Simulation summary

When monoclinic ZnHgTe2 [Cm] is calculated with r2SCAN+SOC (remark: The undoped crystal's own electrons and holes change the coefficient by 10 μV/K or more up to 10¹⁸ per cm³ at 600 K and up to 10¹⁹ at 900 K, and the second set's often at heavier doping and lower temperature too. Those values, of which some even have their sign reversed, hang on the gap, and on giving electrons and holes the same relaxation time. r2SCAN usually makes a gap too narrow. HSE06 gives these bands a gap of 0.72 eV), the electrical conductivity divided by relaxation time (undoped, third-best conducting axis, 300 K) is 0.0015 ×10¹⁸ per Ω m s, the electrical conductivity divided by relaxation time (undoped, third-best conducting axis, 600 K) is 0.094 ×10¹⁸ per Ω m s and the electrical conductivity divided by relaxation time (undoped, third-best conducting axis, 900 K) is 0.45 ×10¹⁸ per Ω m s.
When trigonal ZnCuLaP2 [P3m1] is calculated with HSE06+SOC, the σ_aa/τ at zero doping and T = 300 K is 0.00023 ×10¹⁸ per Ω m s, the σ_aa/τ at zero doping and T = 600 K is 0.069 ×10¹⁸ per Ω m s, the σ_aa/τ at zero doping and T = 900 K is 0.62 ×10¹⁸ per Ω m s, the σ_cc/τ at zero doping and T = 300 K is 0.00022 ×10¹⁸ per Ω m s, the σ_cc/τ at zero doping and T = 600 K is 0.070 ×10¹⁸ per Ω m s and the σ_cc/τ at zero doping and T = 900 K is 0.62 ×10¹⁸ per Ω m s.
We ran r2SCAN+SOC on orthorhombic Bi2MgBa2 [Ibam] (remark: The undoped crystal's own electrons and holes change the coefficient by 10 μV/K or more up to 10¹⁸ per cm³ at 600 K and up to 10¹⁹ at 900 K, and the second set's often at heavier doping and lower temperature too. Those values hang on the gap, and on giving electrons and holes the same relaxation time. r2SCAN usually makes a gap too narrow. HSE06 gives these bands a gap of 0.51 eV) and found that its σ_aa/τ at zero doping and T = 300 K is 0.00016 ×10¹⁸ per Ω m s, its σ_aa/τ at zero doping and T = 600 K is 0.041 ×10¹⁸ per Ω m s, its σ_aa/τ at zero doping and T = 900 K is 0.40 ×10¹⁸ per Ω m s, its intrinsic σ/τ along b at 300 K is 0.00064 ×10¹⁸ per Ω m s, its intrinsic σ/τ along b at 600 K is 0.10 ×10¹⁸ per Ω m s and its intrinsic σ/τ along b at 900 K is 0.72 ×10¹⁸ per Ω m s.
When monoclinic Y2LaN3 [C2/m] is calculated with r2SCAN+SOC (remark: The undoped crystal's own electrons and holes change the coefficient by 10 μV/K or more up to 10¹⁸ per cm³ at 600 K and up to 10¹⁹ at 900 K, and the second set's often at heavier doping and lower temperature too. Those values, of which some even have their sign reversed, hang on the gap, and on giving electrons and holes the same relaxation time. r2SCAN usually makes a gap too narrow. HSE06 gives these bands a gap of 1.04 eV), the electrical conductivity divided by relaxation time (undoped, third-best conducting axis, 300 K) is 3.5e-05 ×10¹⁸ per Ω m s, the electrical conductivity divided by relaxation time (undoped, third-best conducting axis, 600 K) is 0.043 ×10¹⁸ per Ω m s and the electrical conductivity divided by relaxation time (undoped, third-best conducting axis, 900 K) is 0.58 ×10¹⁸ per Ω m s.